DFT results

We ran r²SCAN+rVV10 on orthorhombic BaCdGeSe4 (#40) and found that its E_f is -1.09 eV/atom.
We ran r²SCAN+U+rVV10 on monoclinic Cs2TlCu2Cl6 (#12) and found that its E_f is -1.36 eV/atom.